With DFT-PBEsol, we obtain for a (010) slab of MgHgZnS₃ in #44 (t_film = 6.0 Å) a surface energy of 0.48 J/m². Calculations on a (110) slab of FePdAl₂ in #123 (t_film = 4.1 Å) with AM05 (remark: doubtful: it includes the strain energy of another functional's geometry) yield a surface energy of 2.04 J/m². In experiments on Cr (bcc, Im-3m), the mean surface energy is 2.32 J/m² (best value, extrapolated to 0 K). With SevenNet-l3i5 (machine-learned potential), we obtain for a (111) slab of δ-Cr (t_film = 5.5 Å) a surface energy of 3.56 J/m². With PET-OMAD-S (machine-learned potential), we obtain for the (100) surface of Pd6CuAl2 in Fmmm (8.0 Å film) a surface energy of 1.70 J/m².